DFT results

Hf2Pt2SnGe (space group R3m) was studied in a learned potential, quasi-harmonic to first order, on a structure that the potential relaxed and DFT didn't, where its mean linear thermal expansion at 300 K by a learned potential equals 6.5 10⁻⁶/K, its mean linear thermal expansion from 300 to 1000 K by a learned potential equals 6.7 10⁻⁶/K, its mean Grüneisen parameter at 300 K by a learned potential equals 1.57, its thermal pressure coefficient at 300 K by a learned potential equals 3.11 MPa/K, its thermal expansion along a at 300 K by a learned potential equals 6.5 10⁻⁶/K and its thermal expansion along b at 300 K by a learned potential equals 6.5 10⁻⁶/K.
Ru3Ir2ZnSi4 (space group C2/m) was studied in a learned potential, quasi-harmonic to first order, on a structure that the potential relaxed and DFT didn't, where its mean linear thermal expansion at 300 K by a learned potential equals 8.8 10⁻⁶/K, its mean linear thermal expansion from 300 to 1000 K by a learned potential equals 9.4 10⁻⁶/K, its mean Grüneisen parameter at 300 K by a learned potential equals 2.36 and its thermal pressure coefficient at 300 K by a learned potential equals 6.95 MPa/K.
Ru15IrSi16 (space group Fm-3m) was studied in a learned potential, quasi-harmonic to first order, on a structure that the potential relaxed and DFT didn't, where its mean linear thermal expansion at 300 K by a learned potential equals 8.0 10⁻⁶/K, its mean linear thermal expansion from 300 to 1000 K by a learned potential equals 8.8 10⁻⁶/K, its mean Grüneisen parameter at 300 K by a learned potential equals 2.23, its thermal pressure coefficient at 300 K by a learned potential equals 6.55 MPa/K, its thermal expansion along a at 300 K by a learned potential equals 8.0 10⁻⁶/K and its thermal expansion along b at 300 K by a learned potential equals 8.0 10⁻⁶/K.
Within a learned potential, quasi-harmonic to first order, on a structure that the potential relaxed and DFT didn't, MnFe4Co6Si (space group Immm) is found to have a mean linear thermal expansion at 300 K by a learned potential of 8.6 10⁻⁶/K, a mean linear thermal expansion from 300 to 1000 K by a learned potential of 9.3 10⁻⁶/K, a mean Grüneisen parameter at 300 K by a learned potential of 1.51, a thermal pressure coefficient at 300 K by a learned potential of 4.93 MPa/K, a thermal expansion along a at 300 K by a learned potential of 8.9 10⁻⁶/K and a thermal expansion along b at 300 K by a learned potential of 7.9 10⁻⁶/K.